- rhombohedral LuNaSe2 (R-3m): PBEsol+SOC computed minimum direct band gap 2.696 eV
- trigonal Al6N2P3As (P3m1), (0001) in-plane biaxial strain of +2%: SCAN+rVV10 (remark: doubtful: the gap is so narrow that the bands may be crossed or inverted) computed minimum direct band gap 0.018 eV